DFT results

At the PBE level, a 2D sheet of TaSn2S3Se3 (remark: doubtful) shows a work function Φ of 5.43 eV.
According to RPBE, the (110) beta-Sn surface (space group I4_1/amd, no. 141) (thickness t = 6.2 Å) has a work function Φ of 3.96 eV. Experiment gives Sn (I41/amd) a work function of 4.4 eV (clean surface in vacuum).
At the r2SCAN level, the (010) TiNbMo2 surface (space group Imm2, no. 44) (thickness t = 8.9 Å) shows a work function Φ of 4.47 eV.
At the PBE level, a film with its surfaces parallel to the (100) planes of NiSi (approximately 10 Å thick) shows a work function Φ of 4.82 eV.
According to PBE, the (010) Pd4Au3Ag2In3 surface (space group Imm2, no. 44) (thickness t = 18.9 Å) has a work function Φ of 4.39 eV.
At the rev-vdW-DF2 level, a 2D sheet of TiZrTe4 (space group P2/m, no. 10) (number of layers: 1) shows a work function Φ of 5.06 eV.
At the optB88-vdW level, a 2D sheet of Ge2P2Te (space group P-3m1, no. 164) (number of layers: 1) shows a work function Φ of 5.14 eV.
At the PBE level, the (100) Ni2GeSi surface (space group Pmn2_1, no. 31) (thickness t = 8.5 Å) shows a work function Φ of 4.64 eV.
At the PBE+D3(BJ) level, the (100) orthorhombic Ag3Sn surface (thickness t = 4.9 Å) shows a work function Φ of 4.38 eV.
At the r2SCAN level, the (100) ThCu2Si2 surface (space group P4/nmm, no. 129) (thickness t = 4.1 Å) shows a work function Φ of 4.10 eV.
At the PBEsol level, the (001) B20 CrSi surface (thickness t = 6.8 Å) (remark: doubtful) shows a work function Φ of 4.45 eV. Experimentally, CrSi (P213) has a work function of 3.47 eV (298 K).
At the PBE level, the (110) surface of ZrTi3N4 (space group P4/mmm) (10.8 Å film) shows a work function Φ of 2.47 eV.